Simulation summary

adatom of S on the S face on free-standing monolayer WSSe (Janus 2H) by HSE06 (remark: depends on the cell's size; such values missed their lab check) -> transition level above valence band (+1/0) -0.26 eV, transition level below conduction band (+1/0) 2.50 eV, transition level relative to the vacuum level (+1/0) -6.08 eV
the gas-phase reaction MgCl(NiPr2) → MgCl + NiPr2 by a collision-limit estimate on ωB97M-V//PBE0-D3(BJ) (remark: not checked against measurements) -> log10 of an upper bound on the high-pressure rate constant in s⁻¹ (200 °C) -15.0, log10 of an upper bound on the high-pressure rate constant in s⁻¹ (300 °C) -9.2, log10 of an upper bound on the high-pressure rate constant in s⁻¹ (400 °C) -5.1
clean (0001) facet of Ru, reaction Hf(NMe2)4 → Hf(NMe2)3* + NMe2* (Hf(NMe2)4 = tetrakis(dimethylamido)hafnium) at a full inhibitor layer of HCOOH (bound by HCOOH → CHO2* + ½ H2; 7.6 per nm²), 1.57 nm² of surface per supercell by rev-vdW-DF2//r2SCAN+rVV10 (remark: not checked against measurements; from a constrained structure, not a true saddle; the inhibitors move aside, over an unknown barrier) -> transition-state energy (relative to the separated reactants) 4.48 eV, activation barrier (from the adsorbed state) 5.28 eV, shift of the transition-state energy by the inhibitor (inhibited less uninhibited surface, each at its best site) 7.04 eV
a-GaZnO (Ga:Zn = 2:1), 14 O atoms (those within 4 Å of the defect) at an O vacancy (charge 0; the missing O was bonded to 3 Ga; nearest metals Ga at 1.4 Å, Ga at 1.6 Å, Ga at 2.3 Å, Zn at 3.2 Å and Ga at 3.3 Å) by r²SCAN (remark: not checked against measurements; a learned potential made the glass) -> mean initial-state O 1s binding-energy shift (relative to the same atoms without the defect) 0.03 eV
N on O's site in amorphous In-Ga-Zn oxide (In:Ga:Zn = 2:1:1), at an O site originally bonded to Ga at 1.84 Å, Zn at 1.86 Å, In at 2.14 Å by HSE06 (remark: a learned potential made the glass; not checked against measurements, and a related check on crystals missed; one site in one model) -> reaction energy of filling the O vacancy (negative if favourable) (from ½N2, charge 0 when empty and -1 when filled, Fermi level at the conduction band minimum) 0.30 eV, reaction energy of filling the O vacancy (negative if favourable) (from ½N2, charge +2 when empty and -1 when filled, Fermi level at the conduction band minimum) 0.81 eV
an interstitial N2 molecule in amorphous In-Ga-Zn oxide (In:Ga:Zn = 2:2:1), at a site beside a void where it rests at charge 0 as an N2 molecule, with N bonded to no metal, and N bonded to no metal, Fermi level at the conduction band minimum, against N2 gas by HSE06 (remark: a learned potential made the glass; not checked against measurements; without dispersion; one site in one model) -> formation energy (charge 0) 1.49 eV
amorphous SiO2 with 4.1×10¹⁴ OH/cm², (3-aminopropyl)triethoxysilane adsorbed, 1.45 nm² of surface per supercell by transition-state theory on ωB97M-V//r2SCAN+rVV10 (remark: not checked against measurements; one patch of a glass that a learned potential made; the slab has a lower form) -> Arrhenius activation energy of molecular desorption (250 °C) 1.67 eV, log10 of the rate constant of molecular desorption in s⁻¹ (150 °C) 1.7, log10 of the rate constant of molecular desorption in s⁻¹ (250 °C) 5.6, log10 of the rate constant of molecular desorption in s⁻¹ (350 °C) 8.1, log10 of the rate constant of molecular desorption in s⁻¹ (450 °C) 10.0
Si0.5Ge0.5(100) surface with OH on the Si atom and H on the Ge atom of every dimer, on alternating sides of the dimer row, etch step (*Ge)(*GeH)(*Si)Si(OH) + HCl(g) → (*Ge)(*GeH)SiCl(OH) + *SiH (HCl breaking the Si-Si back bond), Si site with initial bond lengths Si–O 1.66 Å, Si–Si 2.36 Å, Si–Ge 2.40 and 2.47 Å, cleavage of the 2.36 Å bond, 1.22 nm² surface cell by HSE06-D3(BJ)//r2SCAN+rVV10 with a ωB97M-V cluster correction (remark: not checked against measurements; one random arrangement of the alloy) -> adsorption energy before reaction (negative if bound) -0.47 eV, reaction energy (from the separated reactants to the product) -0.67 eV
gaseous Rh(OH)3⁺, cation of: trihydroxorhodium by ωB97M-V//ωB97X-D3(BJ) -> ground-state spin multiplicity 2
low-density a-InGaZnO4 model with ρ = 4.75 g·cm⁻³, O atom (bonded to 2 In and 1 Ga; to 3 In and 1 Ga without the defect; 3.37 Å from the defect) at an O vacancy (charge 0; the missing O was bonded to 2 In, 1 Ga and 1 Zn; nearest metals Zn at 1.8 Å, Ga at 1.9 Å, In at 2.6 Å, In at 2.6 Å and Ga at 3.3 Å) by r²SCAN (remark: not checked against measurements; a learned potential made the glass; with the core hole its sign may differ) -> initial-state O 1s binding-energy shift (relative to its element's mean in the defect-free film) -0.19 eV, initial-state O 1s binding-energy shift (relative to the same atom without the defect) 0.06 eV
clean (110) facet of W, dicarbonyl(methylcyclopentadienyl)(nitrosyl)molybdenum adsorbed on a full inhibitor layer of acetylacetone (enol) (bound by Hacac → C5H7O2* + ½ H2; 2.7 per nm²), less one molecule per cell,, 1.48 nm² of surface per supercell by transition-state theory on rev-vdW-DF2//r2SCAN+rVV10 (remark: not checked against measurements; the adsorbed molecule has taken so much charge that it has all but reacted; with estimated vibrations) -> Arrhenius activation energy of molecular desorption (250 °C) 5.85 eV, log10 of the rate constant of molecular desorption in s⁻¹ (150 °C) -47.6, log10 of the rate constant of molecular desorption in s⁻¹ (250 °C) -34.2, log10 of the rate constant of molecular desorption in s⁻¹ (350 °C) -25.2
W substituting for one Si atom at a depth of 2.3 Å in Mo/Si-terminated tetragonal MoSi2(110) by r2SCAN+rVV10 on rescaled rev-vdW-DF2 geometries (remark: the same calculation in rev-vdW-DF2 missed its lab check on pure metals) -> substitution energy (W taken from solid W, Si returned to solid Si) 2.71 eV, segregation energy (from the like site 4.5 Å deep, negative if this site is favored) -0.79 eV
SiCl3CH2CHCH2 on MnP-type RhSi(011), Si-terminated, in the b < a < c axis setting by optB88-vdW//rev-vdW-DF2 (remark: the same calculation in rev-vdW-DF2 missed its lab check on binding energies) -> harmonic free energy of adsorption at 10 Pa (200 °C) 0.27 eV, harmonic free energy of adsorption at 10 Pa (300 °C) 0.58 eV, harmonic free energy of adsorption at 10 Pa (400 °C) 0.89 eV
SiO2 on polar 4H-SiC surfaces, Si dangling bond (backed by three O) (charge -1; 4.7 Å into the amorphous SiO2 from the interface at the Si face (0001) of 4H-SiC; nearest its centre are Si at 0.0 Å, O at 1.7 Å and O at 1.7 Å) in a stack by PBEsol on HSE06 geometries (remark: atoms' shifts narrowly missed their lab check; one small model of the interface) -> initial-state Si 2p binding-energy shift caused by the defect (one atom 0.0 Å from the defect's centre) -2.39 eV, initial-state O 1s binding-energy shift caused by the defect (mean over 2 atoms 1.7 Å from the defect's centre) -1.76 eV, initial-state O 1s binding-energy shift caused by the defect (one atom 1.8 Å from the defect's centre) -1.88 eV, initial-state O 1s binding-energy shift caused by the defect (one atom 2.9 Å from the defect's centre) -0.98 eV, initial-state Si 2p binding-energy shift caused by the defect (mean over 2 atoms 2.9 Å from the defect's centre) -1.16 eV, initial-state Si 2p binding-energy shift caused by the defect (one atom 3.1 Å from the defect's centre) -1.10 eV
tetragonal (P42/nmc) Hf0.5Zr0.5O2 with Si on 6.25% of the cation sites, clamped to the polar phase's (111) plane at -1% biaxial strain, in its own lowest orientation, one quasi-random Hf15Zr15Si2O64 cell by PBEsol (remark: the same calculation in r2SCAN+rVV10 missed its lab check; the tetragonal cell is distorted, and is tetragonal only on average) -> mean static permittivity (at fixed strain) 45.6, static permittivity normal to the film (at fixed strain, with its fourfold axis at about 55° to the film's normal) 55.4, lowest principal static permittivity (at fixed strain) 21.6, middle principal static permittivity (at fixed strain) 37.8, highest principal static permittivity (at fixed strain) 77.4
hexafluoroacetylacetone (enol) adsorbed on bare θ-TaN(0001), ending in Ta, coverage 1.12 per nm², intact by r2SCAN+rVV10 (remark: the surface is metastable, as it has a lower form; at best metastable, as a reacted form is lower in r2SCAN+rVV10) -> shortest bond from adsorbate C to surface Ta 2.15 Å, shortest bond from adsorbate O to surface Ta 2.11 Å, largest change in C-O bond length on adsorption 0.226 Å, largest change in C-C bond length on adsorption 0.127 Å, largest change in O-H bond length on adsorption -0.033 Å